Calculated properties

compound  functional  remark  result
Ca3WO6 (10-1)/SrF2 (110)  r2SCAN+rVV10  -  work of separation 1.24 J/m²; shortest distance across 2.21 Å; interface dipole 1.22 eV
AgScO2 (0001)/PtF4 (100), coincidence cell 2  r2SCAN+rVV10  -  work of separation 1.37 J/m²; shortest distance across 2.22 Å; interface dipole -5.79 eV
Na (111)/As (0001)  r2SCAN+rVV10  -  work of separation 0.622 J/m²; shortest distance across 3.03 Å; contact potential -1.81 eV
RuS2 (100)/MgIn2S4 (100)  r2SCAN+rVV10  -  work of separation 0.785 J/m²; shortest distance across 2.48 Å; interface dipole -0.552 eV
AgBr (100)/Mg2NF (001)  r2SCAN+rVV10  -  work of separation 1.11 J/m²; shortest distance across 2.36 Å; interface dipole 1.39 eV
Fm-3m Al(100) on P4/nmm BaHBr(001)  r2SCAN+rVV10  this method failed a lab check: work of separation  work of separation 0.260 J/m²
SrN2O6 (100)/Cu2WS4 (001)  r2SCAN+rVV10  -  work of separation 0.172 J/m²; shortest distance across 3.14 Å; interface dipole 0.106 eV
F-43m InP(110) on P21/c As2S3(010)  r2SCAN+rVV10  -  work of separation 0.381 J/m²; shortest distance across 2.89 Å; interface dipole 0.310 eV
VTc (100)/Ru (10-10), coincidence cell 2  r2SCAN+rVV10  -  work of separation 5.76 J/m²; shortest distance across 2.17 Å; contact potential -0.839 eV
PrMg (100)/β-W (100)  r2SCAN+rVV10  -  work of separation 3.11 J/m²; shortest distance across 2.89 Å; contact potential -2.54 eV
ScSi (010)/TeO2 (100), coincidence cell 2  r2SCAN+rVV10  this method failed a lab check: work of separation  work of separation 2.99 J/m²
ScGe (010)/Y2C3 (110)  r2SCAN+rVV10  -  work of separation 1.94 J/m²; shortest distance across 2.16 Å; contact potential 0.600 eV